Calculated properties

We ran sX-LDA on Cd2Be2S3Se (space group R3m, no. 160) ([1-100] axis strained uniaxially by -1%) and found that its calculated bandgap is 2.2 eV. We ran r2SCAN+rVV10 on CuAgIn (space group Cc) and found that its calculated bandgap is 0.0 eV. When SrCa5O6 (space group C2/m, no. 12) (under biaxial strain of -0.5% in the (001) plane) is calculated with HSE, the calculated bandgap is 5.2 eV. We ran WC on PbLaKSeTe2 (space group Cmcm, no. 63) and found that its calculated bandgap is 0.8 eV. When ordered ZnS0.5Te0.5 (space group P3m1, no. 156) is calculated with r²SCAN, the calculated bandgap is 0.7 eV. In the lab, ZnS0.5Te0.5 (alloy) shows a band gap of 2.36 eV. When Sr2Au2Zn3Si3 (space group C2, no. 5) is calculated with LDA, the calculated bandgap is 0.0 eV. We ran SOGGA on NiAs-type AuSn ([11-20] axis strained uniaxially by -0.5%) and found that its calculated bandgap is 0.0 eV. Experimentally, unstrained AuSn (B8_1, P63/mmc) has a band gap of 0 eV (a metal, no gap). When ordered Mg0.5Cd0.5S (space group Pm, no. 6) is calculated with RS-DDH, the calculated bandgap is 3.3 eV. When NbWSSe3 (space group P3m1) is calculated with LDA, the calculated bandgap is 0.0 eV. When Al2B4N3P3 (space group C222, no. 21) (uniaxial ε_[100] = +3%, ε_⊥ = 0) is calculated with mBJ, the calculated bandgap is 1.1 eV. When Cu2ZnSnS4 (space group I-42m, no. 121) ([100] axis strained uniaxially by +2.25%) is calculated with r²SCAN, the calculated bandgap is 0.3 eV. We ran HSE on WMo3Te8 (space group Imm2) (+1.5% biaxial strain in the (010) plane) and found that its calculated bandgap is 1.0 eV. We ran optB88-vdW on SrZn2F6 (space group P-31m) and found that its calculated bandgap is 4.7 eV. When HfZr2GeO8 (space group Cmm2, no. 35) is calculated with LDA, the calculated bandgap is 2.3 eV. When MgF2 (space group Pa-3, no. 205) (at p = 2 GPa) is calculated with DD-r2SCANH, the calculated bandgap is 13.4 eV. Measurements on MgF2 (P42/mnm) at ambient pressure find a band gap of 12.2 eV. We ran HSE on Mn2CoAl (space group P4mm) (remark: doubtful: it relaxed to a cell whose proportions differ from the given one's by over 8%) and found that its calculated bandgap is 0.0 eV. We ran OFR2 on P4Te3 (space group R-3m, no. 166) (at p = 1.5 GPa) and found that its calculated bandgap is 0.0 eV. When MgMoN2 (space group P63/mmc, no. 194) ([0001] axis strained uniaxially by +1%) is calculated with HSE, the calculated bandgap is 1.3 eV. When NaHHfF6 (space group P1, no. 1) is calculated with GGA-PBEsol, the calculated bandgap is 7.2 eV. When Sr2HgO2Cl2 (space group C2/m, no. 12) is calculated with r2SCAN-L, the calculated bandgap is 3.4 eV. We ran r2SCAN+D3(BJ) on Hf3Se4Te2 (space group P3m1, no. 156) and found that its calculated bandgap is 0.0 eV. We ran revM06 on ordered Sn0.125Si0.875 (space group R3m, no. 160) and found that its calculated bandgap is 1.7 eV. We ran LDA on ScRhSe (space group F-43m, no. 216) and found that its calculated bandgap is 0.0 eV. When GaB2NP2 (space group P3m1, no. 156) is calculated with B3LYP, the calculated bandgap is 2.5 eV.